Calculated properties

compound, symmetry, theory, calculated energy by which the lowest direct gap exceeds the band gap with the DD-RSH-CAM functional [eV]
LaMoN3, Pna2_1, DD-RSH-CAM with spin-orbit coupling, 0.00
ZnGa2GeP4, I-4, DD-RSH-CAM with spin-orbit coupling, 0.18
ordered Zr0.5Ti0.5S3, Pm, DD-RSH-CAM with spin-orbit coupling, 0.02
InVO4, P2_1/c, DD-RSH-CAM with spin-orbit coupling, 0.04
NaSbO3, Cmcm, DD-RSH-CAM with spin-orbit coupling, 0.04
P2O5, C2, DD-RSH-CAM, 0.05
Rb3SeS2, Pbam, DD-RSH-CAM with spin-orbit coupling, 0.08
Ca2SiO4, Pbam, DD-RSH-CAM, 0.09
AlPO4, C2/m, DD-RSH-CAM, 0.00
Mg3MoN4, P1, DD-RSH-CAM with spin-orbit coupling, 0.15
AuPS4, P-1, DD-RSH-CAM with spin-orbit coupling, 0.46
AgPS4, P-1, DD-RSH-CAM with spin-orbit coupling, 0.36
AgI, F-43m, DD-RSH-CAM with spin-orbit coupling, 0.00
Rb3Na2SiP3, Cmce, DD-RSH-CAM with spin-orbit coupling, 0.19
BaSrYTaO6, R3, DD-RSH-CAM with spin-orbit coupling, 0.12
ordered Hg0.25Cd0.75Te, P-43m, DD-RSH-CAM with spin-orbit coupling, 0.00